Calculated properties

C-type Y2O3, substitutional Cu on the Y site (Cu_Y), charge -2, on the Y site with 6 O at 2.25 to 2.33 Å, atom: Y with 6 O at 2.15 to 2.36 Å, 3.5 Å from the defect
functional: r2SCAN ΔSCF
remark: such values missed their lab check, which had only other elements
Y 3d core-level shift relative to the same site in the perfect crystal: -0.88 eV
Y 3d core-level binding energy shift relative to the average over Y sites in the perfect crystal: -0.80 eV
initial-state Y 3d binding-energy shift with respect to the corresponding site in the pristine crystal: -0.85 eV
final-state contribution to the Y 3d core-level shift relative to the same site in the perfect crystal: -0.03 eV

corundum (Al2O3), Y–C complex (Y_Al–C_Al), charge -1, atom: Y with 7 O at 1.97 to 2.88 Å, part of the defect
functional: HSE06 ΔSCF on r2SCAN geometries
remark: such values missed their lab check, which had only other elements
Y 3d core-level shift with respect to Y_Al in the 0 charge state: -0.55 eV